Simulation summary

According to PBEsol ΔSCF on r2SCAN+rVV10 geometries, a surface Ru atom (bonded to 6 Al and 4 Ru, and to 2 C of the adsorbate; 0.2 Å above the adsorbate-free surface's top heavy atom) beside reacted tricarbonyl(2,3-dimethylbutadiene)ruthenium (split into C8H10O2Ru (on Al and Ru) and CO (on Ru)) on bare RuAl (110) substrate (at a coverage of 1.00/nm²) (remark: its lab check passed, but had no case like this; other products may be lower) has a Ru 3d5/2 CLS relative to the substrate component of 0.67 eV.